First-principles data

cinnabar (mercury sulfide) (P3221) by PBE+D3(BJ) → harmonic mean of the directional hole effective masses 1.008 m_0
ordered Ge2.5Si0.5N4 (Pm), +2% [001] uniaxial strain by GGA-PBE (remark: doubtful) → harmonic mean of the directional hole effective masses 5.234 m_0